NaF(100) grown on AlInP2(100) [zincblende (110)], fit 2 was studied in r²SCAN+rVV10 with HSE06 band edges, where its valence offset (film less substrate) equals -5.03 eV and its conduction offset (film less substrate) equals 1.62 eV.

P63mc CdS(11-20) on P42/mnm MnF2(110) was studied in r²SCAN+rVV10 with HSE06 band edges, where its valence offset (film less substrate) equals 0.569 eV and its conduction offset (film less substrate) equals -2.06 eV.

Within r²SCAN+rVV10 with HSE06 band edges, RbBr(110) grown on K2Se(111) is found to have a valence offset (film less substrate) of -2.25 eV and a conduction offset (film less substrate) of 0.150 eV.

BeO(10-10) grown on LaOS(110) was studied in r²SCAN+rVV10 with HSE06 band edges, where its valence offset (film less substrate) equals -4.21 eV and its conduction offset (film less substrate) equals 2.87 eV.

I41/amd YVO4(100) on I41/amd CaCrO4(100) was studied in r²SCAN+rVV10 with HSE06 band edges, where its valence offset (film less substrate) equals 0.350 eV and its conduction offset (film less substrate) equals 1.24 eV.

Within r²SCAN+rVV10 with HSE06 band edges, I-42d ZnGeP2(110) on R-3m RbDyO2(10-14) (remark: 4f levels left out) is found to have a valence offset (film less substrate) of 1.52 eV and a conduction offset (film less substrate) of -1.65 eV.

Within r²SCAN+rVV10 with HSE06 band edges, Mg3Sb2(0001) grown on ε-GaSe(0001) is found to have a valence offset (film less substrate) of 1.71 eV and a conduction offset (film less substrate) of 0.444 eV.

R-3m NaScO2(0001) on P63/mmc MoS2(0001) was studied in r²SCAN+rVV10 with HSE06 band edges, where its valence offset (film less substrate) equals 0.416 eV and its conduction offset (film less substrate) equals 4.76 eV.

Within r²SCAN+rVV10 with HSE06 band edges, CdF2(110) grown on SrN2O6(110) is found to have a valence offset (film less substrate) of -0.524 eV and a conduction offset (film less substrate) of -1.08 eV.

Fm-3m RbF(100) on P21 Te2O5(100) was studied in r²SCAN+rVV10 with HSE06 band edges, where its valence offset (film less substrate) equals 1.50 eV and its conduction offset (film less substrate) equals 5.91 eV.

CdTe(111)B grown on SrSi6N8(010), fit 2 was studied in r²SCAN+rVV10 with HSE06 band edges, where its valence offset (film less substrate) equals 1.23 eV and its conduction offset (film less substrate) equals -1.92 eV.

Cu2O(110) grown on As2S3(010) was studied in r²SCAN+rVV10 with HSE06 band edges, where its valence offset (film less substrate) equals 1.31 eV and its conduction offset (film less substrate) equals 0.560 eV.

KBr(100) grown on Rb2CaH4(001), fit 2 was studied in r²SCAN+rVV10 with HSE06 band edges, where its valence offset (film less substrate) equals -1.45 eV and its conduction offset (film less substrate) equals -0.361 eV.

Within r²SCAN+rVV10 with HSE06 band edges, KCl(100) grown on InGaSb2(100) [zincblende (110)], fit 2 is found to have a valence offset (film less substrate) of -3.88 eV and a conduction offset (film less substrate) of 2.61 eV.

MgAl2O4(110) grown on GaAs(110) was studied in r²SCAN+rVV10 with HSE06 band edges, where its valence offset (film less substrate) equals -4.05 eV and its conduction offset (film less substrate) equals 1.91 eV.

BaZnF4(010) grown on CuInSe2(110) was studied in r²SCAN+rVV10 with HSE06 band edges, where its valence offset (film less substrate) equals -4.39 eV and its conduction offset (film less substrate) equals 2.04 eV.

CaF2(110) grown on Bi2GeO5(100) was studied in r²SCAN+rVV10 with HSE06 band edges, where its valence offset (film less substrate) equals -2.59 eV and its conduction offset (film less substrate) equals 3.37 eV.

Within r²SCAN+rVV10 with HSE06 band edges, LiO(0001) grown on V2Se9(110) is found to have a valence offset (film less substrate) of -0.582 eV and a conduction offset (film less substrate) of 2.25 eV.

Within r²SCAN+rVV10 with HSE06 band edges, Fm-3m CaTe(100) on Fm-3m BaTe(100) is found to have a valence offset (film less substrate) of 0.161 eV and a conduction offset (film less substrate) of 0.141 eV.

cubic CuI(100) grown on cubic CdS(100), fit 2 was studied in r²SCAN+rVV10 with HSE06 band edges, where its valence offset (film less substrate) equals 1.59 eV and its conduction offset (film less substrate) equals 2.03 eV.

Within r²SCAN+rVV10 with HSE06 band edges, NaCl(110) grown on InGaP2(100) [zincblende (110)], fit 4 is found to have a valence offset (film less substrate) of -3.47 eV and a conduction offset (film less substrate) of 1.44 eV.

Within r²SCAN+rVV10 with HSE06 band edges, P-3m1 MgCl2(0001) on F-43m BN(110) is found to have a valence offset (film less substrate) of -1.01 eV and a conduction offset (film less substrate) of 0.204 eV.

Within r²SCAN+rVV10 with HSE06 band edges, SrF2(110) grown on LaYO3(100) is found to have a valence offset (film less substrate) of -4.28 eV and a conduction offset (film less substrate) of -1.57 eV.

Within r²SCAN+rVV10 with HSE06 band edges, TiO2(112) (I41/amd) grown on BaSb2O6(10-12), fit 2 is found to have a valence offset (film less substrate) of 0.829 eV and a conduction offset (film less substrate) of -0.443 eV.

AlSb(110) grown on ScPdSb(110) was studied in r²SCAN+rVV10 with HSE06 band edges, where its valence offset (film less substrate) equals -1.12 eV and its conduction offset (film less substrate) equals 0.0298 eV.

Within r²SCAN+rVV10 with HSE06 band edges, NaCl(100) grown on ScN(100) is found to have a valence offset (film less substrate) of -3.81 eV and a conduction offset (film less substrate) of 1.95 eV.

Within r²SCAN+rVV10 with HSE06 band edges, Na2O(110) grown on Cu3TaS4(110) is found to have a valence offset (film less substrate) of -0.411 eV and a conduction offset (film less substrate) of 0.334 eV.

Within r²SCAN+rVV10 with HSE06 band edges, F-43m ZnSe(111)B on R3m Sb2TeSe2(0001), fit 2 is found to have a valence offset (film less substrate) of -0.271 eV and a conduction offset (film less substrate) of 1.57 eV.

Within r²SCAN+rVV10 with HSE06 band edges, KBr(100) grown on InSb(100) is found to have a valence offset (film less substrate) of -3.28 eV and a conduction offset (film less substrate) of 2.02 eV.

F-43m CdS(110) on R-3m NaInS2(10-14) was studied in r²SCAN+rVV10 with HSE06 band edges, where its valence offset (film less substrate) equals 0.363 eV and its conduction offset (film less substrate) equals -0.331 eV.

Within r²SCAN+rVV10 with HSE06 band edges, ZnTe(110) grown on LaYO3(001) is found to have a valence offset (film less substrate) of 1.98 eV and a conduction offset (film less substrate) of -2.34 eV.

NaHoS2(10-14) grown on AlP(110) was studied in r²SCAN+rVV10 with HSE06 band edges (remark: 4f levels left out), where its valence offset (film less substrate) equals -1.46 eV and its conduction offset (film less substrate) equals -0.616 eV.